hexagonal Al1 O3 Sc1 (P6$_3$/mmc) | LDA (VWN) | conduction-band effective mass 0.74 m0
Au5Al (P4/mmm), +1.6% biaxial strain in the (001) plane | MS0 (remark: doubtful) | strain energy 2.371 meV per atom
tetragonal Cu1 In2 P1 Se2 (I$\bar{4}$m2) | DFT (PBEsol) | B$_0$ 64 GPa
ReFeGe (P63/mmc) | DFT (r2SCAN) | crystal density 12.98 g cm⁻³ | average nearest-neighbor distance ⟨d$_{NN}$⟩ 2.495 Å | lattice parameter a 4.214 Å | lattice constant c 5.237 Å | average Re-site bond length (14 nearest neighbors) 2.742 Å